Calculated properties

In2AlP2Sb in P3m1 | PBEsol | density of states within about 0.2 eV of the Fermi level: 0.060 states/eV per atom
PbSnO₂S in P4/mmm, No. 123 | r2SCAN (remark: doubtful) | density of states within about 0.2 eV of the Fermi level: 0.023 states/eV per atom
LiZr₂S₄ in C2/m, No. 12 | r2SCAN | density of states within about 0.2 eV of the Fermi level: 0.341 states/eV per atom
delta1-molybdenum mononitride, uniaxial strain ∥ [1-100]: -1% | PBE | density of states within about 0.2 eV of the Fermi level: 0.556 states/eV per atom | mean Fermi velocity: 6.186 10⁵ m/s | energy relative to the unstrained cell: 1.714 meV/atom | uniaxial stress, positive in tension: -5.357 GPa
corundum-type Ti2O3 in R-3c | r2SCAN (remark: doubtful) | density of states within about 0.2 eV of the Fermi level: 0.362 states/eV per atom
Zr₃Co₃GeSi₂ in P-6, No. 174 | LDA | density of states within about 0.2 eV of the Fermi level: 0.724 states/eV per atom
WC-type niobium mononitride, -1.6% biaxial strain parallel to (0001) | r2SCAN | density of states within about 0.2 eV of the Fermi level: 0.078 states/eV per atom | energy relative to the unstrained cell: 13.87 meV/atom | mean in-plane stress, positive in tension: -13.10 GPa
InAgO in P4/mmm, No. 123 | WC | density of states within about 0.2 eV of the Fermi level: 0.223 states/eV per atom | mean Fermi velocity: 5.603 10⁵ m/s
cupric bromide in P4/mmm, No. 123 | PBE+D3(BJ) (remark: doubtful) | density of states within about 0.2 eV of the Fermi level: 0.607 states/eV per atom
CoAgAl in P3m1, No. 156, +1.6% biaxial strain parallel to (0001) | PBE | density of states within about 0.2 eV of the Fermi level: 0.743 states/eV per atom | mean Fermi velocity: 3.199 10⁵ m/s | spin polarisation near the Fermi level: -44.62 % | largest spin moment on one atom: 1.105 μB | energy relative to the unstrained cell: 4.448 meV/atom | mean in-plane stress, positive in tension: 3.286 GPa
Hg₃Sb in Pmm2, No. 25, using the Ag₃Sb cell parameters | PBEsol | density of states within about 0.2 eV of the Fermi level: 0.401 states/eV per atom
Ni₃Cu₃Si₂ in R-3m, No. 166 | r2SCAN | density of states within about 0.2 eV of the Fermi level: 0.377 states/eV per atom
NbCo₂Al in P4/mmm, No. 123 | r2SCAN | density of states within about 0.2 eV of the Fermi level: 0.684 states/eV per atom | mean Fermi velocity: 4.083 10⁵ m/s
PtNi3GeSi3 in Pm | PBEsol | density of states within about 0.2 eV of the Fermi level: 0.311 states/eV per atom
RuPtS₄ in Cmmm, No. 65, under 3 GPa | PBEsol | density of states within about 0.2 eV of the Fermi level: 0.865 states/eV per atom
ZrNb₂N₃ in I4/mmm, No. 139, using the TiNb₂N₃ cell parameters | LDA | density of states within about 0.2 eV of the Fermi level: 0.401 states/eV per atom
NiCu in P-6m2 | RPBE (remark: doubtful) | density of states within about 0.2 eV of the Fermi level: 0.838 states/eV per atom
AgGaSeTe in P4mm, No. 99 | r2SCAN (remark: doubtful) | density of states within about 0.2 eV of the Fermi level: 0.501 states/eV per atom
ordered Ta₀.₅Nb₀.₅ in Cmmm, No. 65 | PBE | density of states within about 0.2 eV of the Fermi level: 1.434 states/eV per atom | mean Fermi velocity: 5.245 10⁵ m/s
PrAu2Cd in Fm-3m, +0.75% biaxial strain in the (001) plane | PBEsol (remark: not the ground state) | density of states within about 0.2 eV of the Fermi level: 2.625 states/eV per atom | mean Fermi velocity: 1.399 10⁵ m/s | spin polarisation near the Fermi level: 75.12 % | largest spin moment on one atom: 1.971 μB | energy relative to the unstrained cell: -1.192 meV/atom | mean in-plane stress, positive in tension: 0.550 GPa
WVS2Se2 in P3m1, +1.2% biaxial strain in the (0001) plane | rev-vdW-DF2 | density of states within about 0.2 eV of the Fermi level: 0.327 states/eV per atom | spin polarisation near the Fermi level: -47.25 % | largest spin moment on one atom: 0.730 μB | energy relative to the unstrained cell: 3.659 meV/atom | mean in-plane stress, positive in tension: 2.628 GPa
Rb2AgMnF6 in Fm-3m, +0.8% uniaxial strain along [111] | vdW-DF-cx | density of states within about 0.2 eV of the Fermi level: 0.220 states/eV per atom | spin polarisation near the Fermi level: 100 % | largest spin moment on one atom: 3.663 μB
ordered Ba₀.₅Sr₀.₅Bi₃ in P4/mmm, No. 123 | MS2 (remark: doubtful) | density of states within about 0.2 eV of the Fermi level: 0.543 states/eV per atom
InAlSb2 in Cm, -1% biaxial strain in the (100) plane | PBEsol+SOC | density of states within about 0.2 eV of the Fermi level: 0.433 states/eV per atom
CoFe in Pm-3m, No. 221 | PBE | density of states within about 0.2 eV of the Fermi level: 0.597 states/eV per atom | mean Fermi velocity: 4.475 10⁵ m/s | spin polarisation near the Fermi level: -49.57 % | largest spin moment on one atom: 2.925 μB; vs measured: ordered moment 3 μB (B2, for Fe, ordered alloy, approximate value, polarised neutron diffraction)
Au₂NiIn in Pmmm, No. 47 | rev-vdW-DF2 | density of states within about 0.2 eV of the Fermi level: 0.593 states/eV per atom | mean Fermi velocity: 4.949 10⁵ m/s
SrAg₂As₂ in I4/mmm, No. 139, using the SrNi₂As₂ cell parameters | r2SCAN | density of states within about 0.2 eV of the Fermi level: 0.335 states/eV per atom
TiTaAl₄ in Amm2, No. 38, -2% biaxial strain parallel to (010) | PBE | density of states within about 0.2 eV of the Fermi level: 0.414 states/eV per atom | energy relative to the unstrained cell: 9.906 meV/atom | mean in-plane stress, positive in tension: -5.142 GPa
MnCoPd₂ in Pmmm, No. 47, uniaxial strain ∥ [001]: +1% | LAK (remark: doubtful: the cells may be in different spin or electronic states, so their differences needn't come from the stated change) | density of states within about 0.2 eV of the Fermi level: 0.405 states/eV per atom | mean Fermi velocity: 5.958 10⁵ m/s | spin polarisation near the Fermi level: -39.92 % | largest spin moment on one atom: 4.049 μB
Sr₂TiNbO₆ in P4/mmm, No. 123 | PBE | density of states within about 0.2 eV of the Fermi level: 0.224 states/eV per atom
Pt₄AgLiIn₂ in P4/mmm, No. 123, using the Pt₄AgCuIn₂ cell parameters | PW91 | density of states within about 0.2 eV of the Fermi level: 0.264 states/eV per atom
FeTi₂S₃Se in Cm, No. 8 | vdW-DF-C09 | density of states within about 0.2 eV of the Fermi level: 0.593 states/eV per atom